Computed values

| Formula | Symmetry | System | Theory | Remark | Result |
|---|---|---|---|---|---|
| the aqueous cleavage of the Si-N bond of Si(OH)3-NHSi(OH)3 (a cluster model of silicon nitride) by HF2⁻ | - | 3 further explicit waters, etchant at 1 mol/L, associative path | ωB97M-V/C-PCM//B3LYP-D4 | this method missed its lab check | Gibbs free energy of the reactant complex relative to the separated reactants at 25 °C 0.7 kJ mol⁻¹; ΔG‡(TS1) vs. separated reactants (Si–F formation, 25 °C) 47.5 kJ mol⁻¹; ΔG(INT) vs. separated reactants (adduct, 25 °C) -11.3 kJ mol⁻¹; ΔG of TS2 vs. separated reactants (Si–N cleavage, 25 °C) -3.1 kJ mol⁻¹; G(product complex) − G(separated reactants) at 25 °C -41.3 kJ mol⁻¹ |
| nitrogen substituting for oxygen in amorphous indium gallium zinc oxide (In:Ga:Zn = 3:2:1) | - | O site originally coordinated by two Ga at 1.85 and 1.97 Å and two In at 2.25 and 2.63 Å | HISS | a learned potential made the glass; not checked against measurements, and a related check on crystals missed; one site in one model; includes a lasting rearrangement of the glass | V_O filling energy per ½N2 (charge 0 vacant, -1 occupied, εF at the CBM, negative if energy is released) -0.89 eV; V_O filling energy per ½N2 (charge +2 vacant, -1 occupied, εF at the CBM, negative if energy is released) -1.20 eV |
| Al2Au | #225 | CaF2 prototype, tensile axis ∥ [111], all other σij = 0 | r²SCAN | - | E (small strain) 142 GPa |
| bare Cu(111) | - | MoCl5 adsorbed on a full inhibitor layer of pyridine (bound by pyridine → C5H4N* + ½ H2; 4.7 per nm²), 1.48 nm² cell, gas at 10 Pa | transition-state theory on rev-vdW-DF2//r2SCAN+rVV10 | not checked against measurements; each molecule is taken to wait as the bound ion; the adsorbed precursor is ionized, so this holds only at about one per cell; with estimated vibrations | lg θeq for molecular adsorption at 400 °C, with no reactions considered 0.0 |
| CH3NCH_ad → CH3NC_ad + H_ad on the (010) facet of ScSi terminated by both Sc and Si (axis lengths c < a < b) | - | - | rev-vdW-DF2 | - | dTS(C-H), breaking bond 1.72 angstrom; magnitude of the TS imaginary frequency with the slab atoms held fixed 749 cm⁻¹; q_Bader(ads) at the TS -1.96 e; ZPE difference between transition state and initial state -0.15 eV |
| Y2O3 in non-crystalline form | - | one H2O molecule, lowest-energy solute site in one amorphous cell, centred 2.21 Å from the nearest atom of the solute-free host, minimum solute–host separation r(H–O) = 1.43 Å | rev-vdW-DF2 on r2SCAN+rVV10 geometries | not checked against measurements; a learned potential made the glass; for the intact gas, which may also react with the glass | incorporation energy relative to the isolated gas species (negative if bound) -0.96 eV |
| pair of neutral Cu and Os atoms in vacuum | - | energetically lowest electronic state obtained | scalar-relativistic r2SCAN | - | energy of the highest occupied orbital at an internuclear distance of 0.8 Å -4.72 eV; energy of the highest occupied orbital at an internuclear distance of 0.9 Å -4.77 eV; energy of the highest occupied orbital at an internuclear distance of 1 Å -4.79 eV; energy of the highest occupied orbital at an internuclear distance of 1.1 Å -4.75 eV; energy of the highest occupied orbital at an internuclear distance of 1.2 Å -4.09 eV; energy of the highest occupied orbital at an internuclear distance of 1.3 Å -4.12 eV |
| aqueous conversion of [Zn(C2H3O2)(OH)(H2O)3] (trigonal bipyramidal, singlet, ligand bound by 1 carboxyl O) to [Zn(C2H3O2)(OH)(H2O)] (tetrahedral, singlet, ligand bound by 2 carboxyl O) | - | balanced by liquid water; ligand, in any protonation state: acetate | LC-ωPBE-D3(BJ)/SMD//B3LYP-D4 with no outer waters | not checked against measurements | standard free energy change ΔG° at 25 °C -1.3 kJ mol⁻¹ |
| the second transition state in the aqueous cleavage of the Si-Cl bond of SiCl2(OH)-Cl by water | - | 3 further explicit waters, in pure water, associative path; at this point: H transfer | B3LYP-D4/C-PCM | - | Si–Cl distance to the leaving group 2.305 angstrom; magnitude of the imaginary frequency ν‡ 292 cm⁻¹ |
| W in place of one Ni atom 2.1 Å below the Al/Ni-terminated NiAl(110) surface | - | - | r2SCAN+rVV10 on rescaled rev-vdW-DF2 geometries | the same calculation in rev-vdW-DF2 missed its lab check on pure metals | E_f(W_Ni) vs. solid W and FM bulk Ni 2.85 eV; E_seg (vs. equivalent site 4.2 Å deep, negative when this site is preferred) 0.26 eV |
| GeAsSe | #52 | boron atom occupying a selenium lattice site (B(Se)), chemical potentials referenced to the elemental phases | HSE06 | not checked against measurements | formation energy for EF in the middle of the band gap 3.09 eV; equilibrium charge state for a mid-gap Fermi level 0.00 e; formation energy in the +1 charge state with the Fermi level at the valence band maximum 2.70 eV; formation energy in the 0 charge state with the Fermi level at the valence band maximum 3.09 eV; formation energy in the -1 charge state with the Fermi level at the valence band maximum 4.40 eV; formation energy in the -3 charge state with the Fermi level at the valence band maximum 8.79 eV |
| formation of the IrOBr⁺/Br⁻ ion pair in electron collisions with free IrOBr2 molecules | - | - | CCSD(T)//ωB97X-D3(BJ) | not checked against measurements; some of this molecule's thresholds have a large triples correction; spin-contaminated | thermochemical threshold at 0 K 9.02 eV |
| gas-phase reaction Al(CH3CH(CH3)O)(CH3)2 + Si(NH2)(OSiH3)3 → Al(NHSi(OSiH3)3)(CH3)2 + CH3CH(CH3)OH | - | second reactant: a molecular model of an amino group on oxide; surface modeled: silicon oxynitride | ωB97X-D3(BJ) | - | r(H–O) for the bond formed in the second product 0.96 angstrom; MBO of the newly formed H–O bond in product 2 0.98 |
| gas-phase dissociative ionization e⁻ + Sn(vinyl) → Sn⁺ + C2H3 + 2 e⁻ | - | - | ωB97M-V//ωB97X-D3(BJ) | not checked against measurements | thermochemical threshold at 0 K 9.69 eV |
| (2×2) phase of fcc-site O on Ir(111) at 1/4 ML coverage | - | surface Ir atom (bonded to 9 Ir, and to C of the adsorbate; 1.2 Å below the adsorbate-free surface's top heavy atom; one of 2 alike) beside reacted Mo(CO)6 (split into C5MoO5 (on Ir and O) and CO (on Ir)), adsorbed at an areal density of 0.98/nm² | r2SCAN+rVV10 | other products may be lower | shortest Ir–Ir bond length 2.67 angstrom; longest Ir–Ir bond 2.75 angstrom; bond length between surface Ir and adsorbate C 2.00 angstrom |
| amorphous SiO2 with 4.1 OH/nm² | - | MoCl5 adsorbed on a full inhibitor layer of 2,2,6,6-tetramethyl-3,5-heptanedione (enol) (bound by Hthd + OH* → C11H19O2* + H2O; 1.4 per nm²), A = 1.45 nm² per cell | rev-vdW-DF2//r2SCAN+rVV10 | not checked against measurements; one patch of a glass that a learned potential made; the reference layer relaxed to a lower form; the slab has a lower form | energy of molecular adsorption, with negative values meaning bound -0.58 eV |